Calculated properties

When Mo7W in #166 is calculated with PBEsol, the electronic density of states near the Fermi level (within about 0.4 eV) is 0.657 states/eV per atom.
When Mg substituting for Ti in Ti2Pd2InGa in P-6m2 (1 in 12) is calculated with PBEsol, the electronic density of states near the Fermi level (within about 0.4 eV) is 0.648 states/eV per atom.
When a neutral Sr vacancy (next to 4 Cu and 10 Sn) in Sr3Cu2Sn7 in P2/m (24-atom cell) is calculated with HSE06, the electronic density of states near the Fermi level (within about 0.4 eV) is 0.370 states/eV per atom.
We ran PBEsol on a neutral Cu vacancy (next to 10 Cu and 2 P) in Cu7P in Fm-3m (32-atom cell) and found that its electronic density of states near the Fermi level (within about 0.4 eV) is 0.298 states/eV per atom.